At the HSE06 ΔSCF on r²SCAN geometries level, a complex of an oxygen vacancy defect and calcium substituting for zirconium in monoclinic zirconium dioxide (charge 0, on the O site with 3 Zr at 2.05 to 2.16 Å, atom: O with 2 Zr at 1.98 to 2.08 Å and 1 Ca at 2.20 Å, 2.2 Å from the defect) (remark: such values missed their lab check) shows an O 1s core-level shift relative to the same site in the perfect crystal of -0.58 eV and an O 1s core-level binding energy shift relative to the average over O sites in the perfect crystal of -0.83 eV.
According to harmonic transition-state theory on RPBE//rev-vdW-DF2, the decomposition of HCOOH* into COOH* and H* over Ir(111) with MeCp preadsorbed at 1.9 × 10¹⁴ cm⁻² (supercell area of 1.61 nm²) (remark: the reactant is unbound in this method, so this means little) has a log10(k1/s⁻¹), forward step, T = 200 °C of 5.9, a log10(k1/s⁻¹), forward step, T = 300 °C of 6.9 and a log10(k1/s⁻¹), forward step, T = 400 °C of 7.6.
At the r2SCAN meta-GGA level, an O atom (bonded to 3 In and 1 Zn; 3.21 Å from the defect) at interstitial H (charge -1; as H on metal; nearest metals In at 1.7 Å, Zn at 1.8 Å, In at 2.1 Å, In at 3.3 Å and In at 3.4 Å) in amorphous In-Zn oxide (In:Zn = 2:1) (remark: such values missed their lab check; a learned potential made the glass; usually not the lowest form at this charge; the sign means little, as η is near 1) shows a nuclear quadrupole coupling constant C_Q of ¹⁷O of -2.25 MHz and an asymmetry parameter of the nuclear quadrupole interaction of 0.91.
At the r2SCAN meta-GGA level, a complex of interstitial hydrogen and a germanium vacancy defect in zincblende Si₀.₅Ge₀.₅ (ordered compound, not a random alloy, M_tot(q = -1) = 0 μB, M_tot(q = -2) = 1 μB) (remark: the same atoms are lower as another defect; the spin is unsure; from an extrapolated curve; such barriers missed their lab check, and real ones can be far lower) shows a classical thermal barrier for hole capture from the 1D configuration-coordinate model, starting charge state -2 of 0.70 eV.
According to PBEsol on HSE06 geometries, a complex of tungsten substituting for hafnium and lutetium substituting for hafnium in monoclinic hafnia (charge 0, spin 1/2, about C1 symmetry, nucleus: Lu with 7 O at 2.14 to 2.33 Å, part of the defect, 3.3 Å from the atom with the most spin) has a spin-up minus spin-down electron count in the atom's Voronoi cell of 0.001 electrons.
At the r²SCAN on HSE06 geometries level, a complex of interstitial lithium and carbon substituting for silicon in alpha-quartz silicon dioxide (P3₂21) (charge 0, spin 1/2, about C1 symmetry, nucleus: Si with 4 O at 1.61 to 1.64 Å, 2.66 Å from the atom with the most spin) (remark: the isotropic part lacks core polarization) shows a ²⁹Si Fermi contact term of -11.4 MHz and an anisotropic ²⁹Si hyperfine constant b (A∥ = a + 2b) of -1.88 MHz.
At the r2SCAN meta-GGA level, H interstitial near the Si(001) interface with HfSiO₄ (d = 0.2 Å into a-HfSiO₄ from interface #1, Si(001) (upper face)/HfSiO₄, CN = 1 (to Si) for q = +1, CN = 1 (to Si) for q = -1) (remark: one site in one model; shallow levels aren't counted) shows a q for all EF within the Si band gap of 1 e.
At the r²SCAN+rVV10 level, a surface Ga atom (bonded to 3 As, and to N of the adsorbate; 0.2 Å below the adsorbate-free surface's top heavy atom; one of 2 alike) beside intact adsorbed Zr(NMe2)4 on bare GaAs(110) (coverage 0.74 per nm²) shows a d_min(Ga–As) of 2.45 Å, a max. Ga-As bond distance of 2.50 Å and a Ga–N bond length to the adsorbate of 2.08 Å.
At the PBEsol ΔSCF on r²SCAN+rVV10 geometries level, a Cl atom (bonded to W, and to 3 Mo of the surface) of intact adsorbed WCl5 on Mo(110)-(2×1) with 0.5 ML of O in threefold hollow sites (at a coverage of 0.89/nm²) (remark: its lab check passed, but had no case like this; partly dissociated, with a bond stretched by over 18%; at best metastable, as a reacted form is lower) shows a Cl 2p3/2 core-level binding energy relative to EF (calibrated against one experimental peak) of 199.24 eV.
According to DFT (PBEsol), iridium substituting for aluminum in wurtzite aluminum nitride (charge state -1, 3 unpaired electrons) has an on-site IFC of Ir (softest axis) of 7.7 eV/Å², an intermediate principal value of the onsite force-constant tensor Φii of the iridium atom of 7.7 eV/Å² and a maximum principal value of the onsite force-constant tensor Φii of the iridium atom of 12.7 eV/Å².
According to ωB97M-V/SMD//B3LYP-D4 with 12 explicit outer waters, aqueous [In(C₆H₄O₂)₂(H₂O)₂]⁻ + C₆H₄O₂²⁻ ⇌ [In(C₆H₄O₂)₃]³⁻ + 2 H₂O (ligand, in any protonation state: catecholate) (remark: this method missed its lab check; the method's mean absolute error on like measurements is 2.5 log units) has a log10 of the complex formation constant at 25 °C of 12.0 and a standard Gibbs energy of reaction (ΔrG°) at 25 °C of -68.4 kJ/mol.
According to r²SCAN+rVV10, SiH2(NEt2)2 adsorbed on Ge(100)-(2×1), with one H on each dimer atom (coverage 0.39 × 10¹⁴ cm⁻², molecular state) has an energy cost of deforming the surface to its adsorbed geometry of 0.01 eV, an E_def(adsorbate) of 0.02 eV, an adsorbate-surface interaction energy relative to the deformed fragments of -0.64 eV and a nonlocal dispersion contribution to the adsorption energy of -0.50 eV.
At the r²SCAN+rVV10 level, an O atom (in C5HF6O2; bonded to C, and to Si of the surface; one of 2 alike) of reacted hexafluoroacetylacetone (enol) (split into C5HF6O2 (on N and Si) and H (on N)) on pristine (0001) facet of β-phase Si₃N₄ (at a coverage of 0.67/nm²) (remark: the surface is metastable, as it has a lower form; other products may be lower) shows an O-C bond distance of 1.46 Å, an O(adsorbate)-Si(surface) bond distance of 1.68 Å and a z − z(top heavy atom of the adsorbate-free surface) of 1.1 Å.
At the r2SCAN meta-GGA level, a Zn atom (bonded to 3 O; to 4 O without the defect; 2.47 Å from the defect) at an O vacancy (charge +2; the missing O was bonded to 4 Zn; nearest metals Zn at 2.4 Å, Zn at 2.5 Å, Zn at 2.7 Å, Zn at 2.8 Å and Zn at 3.2 Å) in amorphous Ga-Zn oxide (Ga:Zn = 1:2) (remark: such values missed their lab check; a learned potential made the glass) shows a ⁶⁷Zn quadrupole coupling constant (C_Q) of 48.7 MHz and an asymmetry parameter of the nuclear quadrupole interaction of 0.68.
According to r²SCAN+rVV10, the ligand transfer F* + TiCl4 → Cl* + TiFCl3, which hands Cl to a top Ca atom (originally bonded to 7 F) on CaF2(111) (1.52 nm² cell) (remark: this method missed its lab check on barriers; a higher saddle may lie on the way; a more strongly bound state lies off this path) has a largest cumulative energy rise from any state to a later one on the reaction and desorption pathway of 1.14 eV.
At the r²SCAN+rVV10 level, an isolated Os adatom on single-layer WSe₂ (remark: this method missed its lab check on barriers; the adatom is metastable, as it's lower once it enters or rearranges the surface; assumes that the spin changes freely along the path) shows a minimum activation energy for surface diffusion by hopping of 1.058 eV.
At the PBE0-D3(BJ)/SMD//B3LYP-D4 level, Ge–Si bond oxidation by aqueous H₂O₂/HF in the GeH₂(OH)-SiH₃ cluster model of SiGe (multi-step oxidation pathway, 3 extra explicit waters, 1 mol L⁻¹ pre-associated etchant) (remark: this method missed its lab check) shows a Gibbs free energy of the reactant complex relative to the separated reactants at 25 °C of 11.6 kJ/mol, a free energy of the intermediate before bond cleavage with respect to the isolated reactants at 25 °C of 26.2 kJ/mol, a Gibbs energy of the second transition state relative to the separated reactants (Ge-O forms, Si-O forms, Ge-Si breaks, O-O breaks and 2 H transfers, 25 °C) of 79.7 kJ/mol and a Gibbs energy ΔG of the post-reactive complex relative to the reactants at infinite separation (25 °C) of -423.6 kJ/mol.
At the CCSD(T) with a fixed core hole on r²SCAN+rVV10 geometries level, a C atom (bonded to H and 2 O) of gaseous formic acid (HCOOH) (isolated molecule) shows a C 1s core-level shift with respect to C bound to 4 H atoms in gaseous CH₄ of 4.99 eV.
According to PBE0-D3(BJ)//ωB97X-D3(BJ), the homogeneous gas reaction in which IrH(CO)₃ oxidatively adds CH₄ to afford IrH₂(CH₃)(CO)₃ (remark: the same calculation in ωB97M-V missed its lab check on activation energies) has a ΔH‡ (298 K, singlet path, vs. separated reactants) of 88.6 kJ/mol.
At the HSE06 on r²SCAN geometries level, a Zn atom (bonded to 4 O; 3.78 Å from the defect) at an O vacancy holding two H (charge 0; as two H on metals; the missing O was bonded to 1 In and 3 Zn; nearest metals Zn at 1.9 Å, Zn at 2.0 Å, In at 2.1 Å, Zn at 2.7 Å and Zn at 2.9 Å) in amorphous In-Zn mixed oxide with a molar In-to-Zn ratio of 1:2 (remark: such values missed their lab check; a learned potential made the glass) shows a ⁶⁷Zn quadrupole coupling constant (C_Q) of 22.2 MHz.
At the RPBE ΔSCF on r²SCAN+rVV10 geometries level, a Ti atom (in Br3Ti; bonded to 3 Br, and to 4 Si and 3 Co of the surface) of reacted TiBr4 (split into Br3Ti (on Co and Si) and Br (on Co and Si)) on clean CoSi₂(111) with the surface stacking sequence Si/Co/Si (at a coverage of 0.91/nm²) (remark: its lab check passed, but had no case like this; its calibration, in a metal, may not carry over; other products may be lower; less sure for a transition metal in a compound) shows a Ti 2p3/2 core-level binding energy relative to EF (calibrated against one experimental peak) of 454.65 eV.
According to RPBE//rev-vdW-DF2, the reaction SiHCl₃* → SiHCl₂* + Cl* on Ru/Si-terminated CsCl-type RuSi(110) with 16.5 Ru per nm² preadsorbed (supercell area of 0.97 nm²) (remark: not checked against measurements; the program warned about an electronic state; an adsorbed state may be short-lived; it may split as it lands; the surface itself rearranges) has a reaction energy E_rxn, non-interacting separate adsorbates of -2.23 eV.
According to PBE0-D3(BJ)/SMD//B3LYP-D4, the oxidation of the Si–Si bond in the silicon cluster model SiH₂F-SiH₃ by ClO⁻ in aqueous solution (3 extra explicit H2O, [etchant] = 1 M, multistep oxidation pathway) (remark: this method missed its lab check) has a Gibbs free energy of the reactant complex relative to the separated reactants at 25 °C of 38.6 kJ/mol, a ΔG of the adduct intermediate with respect to the separate reactants at 25 °C of -3.5 kJ/mol, a Gibbs energy of the second transition state relative to the separated reactants (Si-O forms, Si-Si breaks and O-Cl breaks, 25 °C) of 16.9 kJ/mol and a Gibbs energy ΔG of the post-reactive complex relative to the reactants at infinite separation (25 °C) of -463.9 kJ/mol.
At the B3LYP-D4/C-PCM level, the second transition state in the aqueous cleavage of the Hf-O bond of Hf(OSiH3)2(OH)-OSiH3 (a cluster model of a silicate of Hf) by HF (3 further explicit waters, etchant at 1 mol/L, a path on which the metal first binds the new group; at this point: 3 H transfers) shows a distance between the central Hf and the leaving O of 2.130 Å and an abs(ν_imag) of 431 cm⁻¹.
According to DFT (PBEsol), polar orthorhombic (Pca21) Hf₀.₂₅Zr₀.₇₅O₂ with Sr on 6.25% of the cation sites and compensating vacancies on 3.12% of the O sites (0 GPa, Zr₂₃Hf₇Sr₂O₆₂ quasirandom supercell, single configuration) (remark: not checked against measurements) has a VRH bulk modulus of 190 GPa and a Hill-averaged shear modulus of 90 GPa.
According to r²SCAN+rVV10//rev-vdW-DF2, SiH3N(CH3)2 adsorbed on Ni/Si-terminated NiSi(111) precovered with 6.9 Cl per nm² (1.16 nm² cell) (remark: the same calculation in rev-vdW-DF2 missed its lab check on clean surfaces; an adsorbed state may be short-lived; it may split as it lands) has a ΔE_ads relative to the clean surface (positive = weaker adsorption) of 0.58 eV.
According to harmonic transition-state theory on RPBE//rev-vdW-DF2, the elementary step MoOCl₄* → MoOCl₃* + Cl* on the Cl-precovered (7.4 per nm²) Si-terminated Mo₃Si(110) surface (supercell area of 1.35 nm²) (remark: the layer rearranges into a higher form than its reference, and a lower one may exist; only an estimate, as no saddle converged; may be too fast, as any rise to the separated fragments isn't counted; the reactant is unbound in this method, so this means little) has a log10(k1/s⁻¹), forward step, T = 200 °C of -18.5, a log10(k1/s⁻¹), forward step, T = 300 °C of -13.5 and a log10(k1/s⁻¹), forward step, T = 400 °C of -9.9.
According to LAK on r²SCAN geometries, a Ga atom (bonded to 4 O; 3.53 Å from the defect) at interstitial H (charge +1; as a hydroxyl; nearest metals In at 2.7 Å, In at 2.8 Å, Zn at 2.8 Å, Zn at 2.8 Å and Ga at 3.1 Å) in amorphous In-Ga-Zn oxide (In:Ga:Zn = 2:1:3) (remark: such values missed their lab check; a learned potential made the glass; includes a lasting rearrangement of the glass) has a ⁷¹Ga quadrupole coupling constant (C_Q) of 15.8 MHz.
According to r2SCAN meta-GGA, osmium substituting for platinum in platinum dialuminide (Fm3̄m) has a q_Bader(Os) of -4.77 e, a μ(Os) of 0 μ_B, a relaxation volume of -0.4 Å^3 and a d_min(Os-Al) of 2.51 Å.
According to LAK on r²SCAN geometries, an O atom (bonded to 1 Ga and 2 Zn at 1.82 to 2.03 Å) in amorphous In-Ga-Zn-O (In:Ga:Zn = 1:3:6) (defect-free, melt-quenched sample 8) (remark: such values missed their lab check; a learned potential made the glass) has a nuclear quadrupole coupling constant C_Q of ¹⁷O of -4.30 MHz.
At the r²SCAN with half a core hole level, an O atom (neighbours Ga at 1.83 Å (which has 4 O), Zn at 1.92 Å (4 O), Zn at 2.00 Å (3 O); 3.23 Å from the defect) at an O vacancy (charge 0; the missing O was bonded to 4 Zn; nearest metals Zn at 1.8 Å, Zn at 1.8 Å, Zn at 1.9 Å, Zn at 3.0 Å and Ga at 3.3 Å) in amorphous Ga-Zn mixed oxide with a molar Ga-to-Zn ratio of 1:1 (remark: such values missed their lab check; a learned potential made the glass) shows a change in oxygen K-edge X-ray absorption onset energy from that of the same atom without the defect of -0.85 eV and an O K-edge absorption centroid shift relative to the same atom without the defect of -0.14 eV.
According to transition-state theory with Eckart tunneling on ωB97M-V//ωB97X-D3(BJ), the metathesis reaction ReF₆ + AlCl₃ → ReClF₅ + AlCl₂F in the gas phase (remark: not checked against measurements; overstated, as the saddle lies below the reactants; strong spin-orbit coupling is left out) has a log10 per-collision reaction probability (HPL, 100 °C) of -4.5, a log10 per-collision reaction probability (HPL, 200 °C) of -4.8, a log10 per-collision reaction probability (HPL, 300 °C) of -4.9 and a log10 per-collision reaction probability (HPL, 400 °C) of -5.0.